| compound | symmetry | system | theory | remark | theoretical E_gap [eV] | lab value |
|---|---|---|---|---|---|---|
| Ni2AgAl3 | P3m1 | - | PBEsol+DMFT | - | 0.0 | - |
| MnGaSi | Pnma | - | HSEsol | - | 1.8 | - |
| C₁₂H₁₀Cl₂ZnN₂O₄ | P1̄ | uniaxial strain ε = +3% along [100] | HSE06+D3 | - | 3.8 | - |
| BaCuTe2 | P4/nmm | +1% biaxial strain in the (001) plane | HSE06 hybrid DFT | - | 0.0 | - |
| Ag2In2STe3 | C2 | - | r²SCAN+D3(BJ) | - | 0.6 | - |
| CaWO₄ | I4₁/a | (100)-plane biaxial strain: +1% | HSE06 hybrid DFT | - | 5.6 | - |
| rocksaline MgMoN₂ | - | +3% biaxial strain parallel to (0001), zero out-of-plane strain | PBE0@PBE | - | 1.5 | - |
| Zr₂TiWSi₄ | Pm | (001)-plane biaxial strain: +1.5% | rev-vdW-DF2 | - | 0.0 | - |
| MoRu | P3̄m1 | - | HSEsol | - | 0.0 | Mo0.5Ru0.5 (alloy): band gap 0 eV (a metal, no gap) |
| ordered ZrIrGa₀.₅Al₀.₅ | P6̄m2 | - | DFT (PBEsol) | doubtful: it relaxed to a cell whose proportions differ from the given one's by over 8% | 0.0 | - |
| C₁₁H₁₇NO₃ | P1 | +1.5% strain along the [001] axis, no transverse cell relaxation | r²SCAN+D3(BJ) | - | 4.6 | - |
| NiMoO₃ | R3̄ | - | HSE06 hybrid DFT | - | 0.0 | - |
| RbK₂Cu₃As₂ | R3̄m | - | TASK | - | 1.8 | - |
| Ti₂Ta₃Si₄ | P2₁/c | - | r²SCAN+SOC | - | 0.0 | - |
| Fe₄Ge | I4/m | spin spiral with a rotation angle of 120° | r2SCAN meta-GGA | - | 0.0 | - |
| ZnSc2O | R-3m | - | r2SCAN meta-GGA | - | 0.0 | - |
| In₂GeS₄ | I4̄m2 | at a pressure of 2 GPa | r2SCAN meta-GGA | - | 0.0 | - |
| C₃Cl₃N₃ | C2/c | at a pressure of 2 GPa | rVV10 | - | 3.3 | - |
| SnS | P21/m | - | M06-SX | - | 0.9 | SnS (orthorhombic, Pnma): band gap 1.08 eV (single crystal, 300 K, indirect, optical absorption) |
| MnCoPtAu₆ | Cm | - | r2SCAN meta-GGA | - | 0.0 | - |
| C18H8O4 | P21/c | - | HSE06+D3 | - | 3.4 | - |
| RuAgF6 | P-31c | - | r²SCAN+D3(BJ) | - | 0.9 | - |
| MnFe₄Co₂Ni | I4/mmm | - | PBEsol+DMFT | - | 0.0 | - |
| V4ZrS10 | P-3m1 | - | HSE06 hybrid DFT | - | 0.0 | - |
| Al₄P₃Bi | I4̄2m | in the Ga₄P₃Bi lattice | optB88-vdW | - | 0.9 | - |
| B₂Al₂NP₃ | P3m1 | +1% strain along the [112̄0] axis, no transverse cell relaxation | AM05 | - | 0.0 | - |
| Mn2CrGeS6 | R3 | +3% uniaxial strain along [0001] | HISS | - | 0.0 | - |
| Mg₆SnAl | P4/mmm | (100)-plane biaxial strain: +1.5% | LDA (VWN) | - | 0.0 | - |
| RuCoIr₆ | P4/mmm | at a pressure of 5 GPa | LAK | - | 0.0 | - |
| Mg₂AsN₃ | Cmc2₁ | +3.38% shear deformation between [100] and [001] | rev-vdW-DF2 | - | 2.8 | - |
| ordered CdSnTe₀.₅S₀.₅Se | Cm | - | rev-vdW-DF2 | doubtful: the gap is so narrow that the bands may be crossed or inverted | 0.1 | - |
| Pd₄Te₃SeBr₈ | Cm | in the Pd₄Te₃SeI₈ lattice | SOGGA11-X | - | 2.7 | - |